| formula | symmetry | system | theory | remark | result |
|---|---|---|---|---|---|
| Zn3Au2(100) | Fdd2 | 9.2 Å thin film | MACE-MPA-0 (machine-learned potential) | - | surface energy 0.61 J m-2 |
| Al2Co3Mo | P4/mmm | - | HSE12s | - | N(E) within ~0.4 eV of E_F 0.191 states/eV per atom |
| Ta3CaBa4O12 | Im-3m | - | GGA-PBEsol | - | polycrystalline Poisson's ratio ν (Hill average) 0.268 |
| NiPtCo2Fe2(10-10) | P-3m1 | 7.0 Å thin film | GGA-PBEsol | doubtful: the cells may differ in a second way, such as a distortion that only some of them made, so their differences needn't come from the stated change | N(E) within ~0.2 eV of E_F 0.922 states/eV per atom; spin polarization around the Fermi energy -58.68 %; highest spin moment of any atom 2.825 Bohr magnetons |
| Ga6PdBa | P4/mmm | Li_Pd center, 1 of 4 replaced | HISS | - | N(E) within ~0.4 eV of E_F 0.236 states/eV per atom |
| PbSnNi4Yb2 | P4/mmm | - | PET-OMat-S (machine-learned potential) | - | elastic Debye temperature θ_D 207.5 K |
| CrSc2C2(001) | C2/m | 5.5 Å thin film | r²SCAN | - | mean NN distance 1.998 Å; film thickness measured between the outermost atomic centers 4.668 Å; minimum nearest-neighbour distance 1.767 Å |
| NiNbHfSi2 | C2/m | Hf_i[0] center, 30 atoms per supercell | r²SCAN | - | largest atomic shift in the host crystal 2.022 Å |
| Pd2AuBi4 | R-3m | (10-11) surface, 11.8 Å film | r²SCAN | - | surface energy 0.48 J m-2 |
| RbCdInCl6 | P312 | - | HSE | - | V/N 32.2 Å^3/atom |
| Cu3VO6(100) | Cmc2_1 | 7.9 Å thin film | GGA-PBEsol | - | calculated bandgap energy 0.00 eV |
| GaMgAs(001) | C2 | 7.5 Å thin film | HISS+SOC | - | calculated bandgap energy 0.00 eV |